Formula & System & Method & Remark & Result \\
\hline
gaseous BBr3(NHMe2)⁺ & doublet, cation of: tribromo(dimethylamine)boron & ωB97X-D3(BJ) & - & Hirshfeld charge of the boron atom 0.08 e; Hirshfeld q_min(Br) 0.00 e; maximum Hirshfeld partial charge among the Br atoms 0.18 e; dimethylamine ligand Hirshfeld charge 0.56 e; spin population (Hirshfeld) of the boron atom 0.02; lowest Hirshfeld spin population on a single Br atom 0.00 \\
gaseous BMe3(SMe2)⁻ & doublet, in loosely held pieces, anion of: (dimethyl sulfide)trimethylboron & ωB97X-D3(BJ) & the ion is at best metastable & Hirshfeld charge of the boron atom -0.01 e; spin population (Hirshfeld) of the boron atom 0.00 \\